compound & space group & system & theory & remark & result \\
\hline
ZrSiO4 & I41/amd & Ge substituting for Si, 1 in 6 & r2SCAN+rVV10 & - & energy of substitution 3.98 eV \\
LaAuAsH & P3m1 & (11$\bar{2}$0)-oriented surface, d$_{slab}$ = 13.0 Å & DFT-PBEsol & - & surface energy σ 0.89 J m-2 \\
HfSnS$_2$ & R$\bar{3}$m & - & SG4 & - & electronic density of states near the Fermi level (within about 0.4 eV) 0.433 states/eV per atom \\
TiNi2Si2 & I4/mmm & Al substituting for Si, 10% Al & HSE12 & - & electronic density of states near the Fermi level (within about 0.4 eV) 0.455 states/eV per atom \\
TiNi$_2$Cu & P4/mmm & - & DFT (r2SCAN) & - & volume 12.0 Å³ per atom \\
Ag$_4$TeO$_4$S & P2$_1$3 & As$_{S}$, 1 in every 4 substituted & DFT (LDA) & doubtful: it includes the strain energy of another functional's geometry & energy of substitution 1.91 eV \\
Y$_2$ZnIn & P4/mmm & (110)-oriented surface, d$_{slab}$ = 5.1 Å & r2SCAN+SOC & - & surface energy σ 1.11 J m-2 \\
YPdBC & - & (100) slab, ~9 Å thick, indexed on the ordered crystal's axes, outermost Pd replaced by Pt & DFT-PBEsol & - & work function Φ 3.97 eV \\